Simulation summary

AlN(0001), with NH2 on three in four of the top Al atoms and NH3 on the rest, reaction Mo(MeCp)(CO)2(NO) → Mo(MeCp)(CO)(NO)* + CO (Mo(MeCp)(CO)2(NO) = dicarbonyl(methylcyclopentadienyl)(nitrosyl)molybdenum), 1.00 nm² cell; r²SCAN+rVV10 (remark: the polar slab has an unscreened field); Mo-N distance at the transition state (a bond that the reaction forms) 2.74 Å; Mo-C distance at the transition state (a bond that the reaction breaks) 2.59 Å; lower bound on the transition state's imaginary frequency 55 cm-1; zero-point correction to the transition-state energy (relative to the separated reactants) -0.04 eV
clean Mo(110), reaction Mo(NtBu)2(NMe2)2 → Mo(NtBu)2(NMe2)* + NMe2* (Mo(NtBu)2(NMe2)2 = bis(tert-butylimido)bis(dimethylamido)molybdenum), 1.54 nm² cell; r²SCAN+rVV10; Mo-N distance at the transition state (a bond that the reaction breaks) 2.47 Å; lower bound on the transition state's imaginary frequency 45 cm-1
clean W(110), reaction Mo(NMe2)4 → Mo(NMe2)3* + NMe2* (Mo(NMe2)4 = tetrakis(dimethylamido)molybdenum), 1.13 nm² cell; r²SCAN+rVV10 (remark: other bonds change too); Mo-N distance at the transition state (a bond that the reaction breaks) 2.82 Å; lower bound on the transition state's imaginary frequency 53 cm-1
amorphous Si2N2O with 1.7 NH2, 3.4 OH and 3.4 NH per nm², reaction MoF6 → MoF5* + F* (opening one of the surface's Si-N bonds), 1.18 nm² cell; r²SCAN+rVV10 (remark: one patch of a glass that a learned potential made; the slab has a lower form); Mo-N distance at the transition state (a bond that the reaction forms) 2.13 Å; F-Si distance at the transition state (a bond that the reaction forms) 1.75 Å; Mo-F distance at the transition state (a bond that the reaction breaks) 2.30 Å; N-Si distance at the transition state (a bond that the reaction breaks) 2.05 Å; lower bound on the transition state's imaginary frequency 25 cm-1